Simulation summary

Hf<sub>2</sub>Co<sub>4</sub>MgZn (Amm2) was studied in HSE06, where its theoretical E<sub>g</sub> equals 0.00 eV. Within r2SCAN, RbCrSe<sub>2</sub> (R-3m) is found to have a harmonic mean of the directional hole effective masses of 0.730 m_e and a largest atomic spin magnetic moment of 2.965 μB. In<sub>2</sub>Al<sub>3</sub>PAs<sub>4</sub> (Imm2) (+3% (001) biaxial strain, out-of-plane dimension fixed) was studied in WC, where its theoretical E<sub>g</sub> equals 0.66 eV. Within PET-OMat-S (machine-learned potential), Rh3Al3Si (R-3m) (remark: without LO-TO splitting) is found to have a highest phonon wavenumber at q = 0 (without LO–TO splitting) of 372 cm^-1. TiAlCo<sub>2</sub> (P4/mmm) was studied in SevenNet-l3i5 (machine-learned potential), where its bulk modulus equals 192 GPa. ZrTiSnS<sub>6</sub> (R3) was studied in r²SCAN+D3(BJ), where its V/N equals 21.8 Å³ per atom. Within MACE-MPA-0 (machine-learned potential), Ba<sub>2</sub>ScAuSe<sub>6</sub> (Fm-3m) is found to have an elastic stiffness c11 of 73.76 GPa, an elastic stiffness c12 of 30.35 GPa and an elastic stiffness c44 of -3.96 GPa. TiPtPb (F-43m) was studied in HSE06 (remark: doubtful: two programs disagree under PBEsol), where its theoretical min. direct gap equals 2.043 eV.